Computed values

HSE06 + spin-orbit coupling gives the CdSTe (Te fraction 0.25)/AlPSb (Sb fraction 0.75) heterojunction, (110) orientation, at the in-plane lattice constant of MgS0.625Te0.375 a hole barrier from the first layer into the second of -0.957 eV, a computed first layer's gap of 1.415 eV and a computed second layer's gap of 1.288 eV.